## amorphous oxide with a metal composition of In:Ga:Zn = 1:1:2, Ga atom (bonded to 4 O; 3.17 Å from the defect) at an O vacancy with one H 3.1 Å away (charge -1; as H on metal; the missing O was bonded to 2 Ga and 1 Zn; the metals nearest to the vacant site are In at 1.8 Å, Zn at 2.1 Å, Ga at 2.7 Å, In at 3.0 Å and Ga at 3.1 Å)
r2SCAN meta-GGA results
remark: not checked against measurements; a learned potential made the glass; it may ionize in a larger cell; metals trap two of the electrons, and in HSE06 such forms are almost never as stable as charge +1; without the cell's charged background, about 0.2 eV higher per unit of positive charge; with the core hole its sign may differ
initial-state Ga 1s core-level shift (CLS) from the mean Ga binding energy in the defect-free film: -0.21 eV
change in the atom's initial-state Ga 1s binding energy on introducing the defect: 0.28 eV

## a-GaZnO (Ga:Zn = 1:1), Ga atom (bonded to 4 O; 3.04 Å from the defect) at interstitial H (charge -1; as a hydroxyl; nearest metals Zn at 2.4 Å, Zn at 2.5 Å, Ga at 2.6 Å, Zn at 2.7 Å and Ga at 2.9 Å)
r2SCAN meta-GGA results
remark: not checked against measurements; a learned potential made the glass; metals trap two of the electrons; without the cell's charged background, about 0.2 eV higher per unit of positive charge; with the core hole its sign may differ
initial-state Ga 1s core-level shift (CLS) from the mean Ga binding energy in the defect-free film: 0.27 eV
change in the atom's initial-state Ga 1s binding energy on introducing the defect: 0.06 eV